DFT results

Crystal; Space group; Theory; Result
BaBi2F8; C2/m; r2SCAN shifted to the HSE06 gap; "refractive index at long wavelengths 1.74; electronic permittivity 3.02; refractive index at 589 nm 1.76; birefringence at long wavelengths 0.020; birefringence at 589 nm 0.018; Abbe number 44"
Ag2In2TeSe3; C2; r2SCAN+rVV10 shifted to the HSE06 gap; "refractive index at long wavelengths 2.83; electronic permittivity 8.03; refractive index at 589 nm 3.05; birefringence at long wavelengths 0.016; birefringence at 589 nm 0.092; onset of direct absorption at 1 per μm 1.03 eV"
Na2PdF5; C2/m; r2SCAN shifted to the HSE06 gap; "refractive index at long wavelengths 1.83; electronic permittivity 3.34; refractive index at 589 nm 2.08; birefringence at long wavelengths 0.784; birefringence at 589 nm 1.315; onset of direct absorption at 1 per μm 3.02 eV"
Ba3YFe2O9; P3m1; r2SCAN+U shifted to the HSE06 gap; "refractive index at long wavelengths 2.64; electronic permittivity 6.99; refractive index at 589 nm 2.20; birefringence at long wavelengths 0.068; birefringence at 589 nm 0.094; onset of direct absorption at 1 per μm 1.38 eV"
KBeAs; P-6m2; r2SCAN shifted to the HSE06 gap; "refractive index at long wavelengths 2.48; electronic permittivity 6.14; refractive index at 589 nm 2.83; birefringence at long wavelengths 0.438; birefringence at 589 nm 0.742; onset of direct absorption at 1 per μm 2.60 eV"
double perovskite Ca2FeWO6; -; r2SCAN+U shifted to the HSE06 gap; "refractive index at long wavelengths 2.21; electronic permittivity 4.89; refractive index at 589 nm 2.38; birefringence at long wavelengths 0.082; birefringence at 589 nm 0.184; onset of direct absorption at 1 per μm 2.32 eV"
C12H6MnN2O4; C2/c; r2SCAN+rVV10 shifted to the HSE06 gap; "refractive index at long wavelengths 1.76; electronic permittivity 3.11; refractive index at 589 nm 1.84; birefringence at long wavelengths 0.370; birefringence at 589 nm 0.406; Abbe number 9.2"
NaMnS2; Pmn21; r2SCAN shifted to the HSE06 gap; "refractive index at long wavelengths 2.65; electronic permittivity 7.02; refractive index at 589 nm 3.08; birefringence at long wavelengths 0.599; birefringence at 589 nm 1.174; onset of direct absorption at 1 per μm 1.57 eV"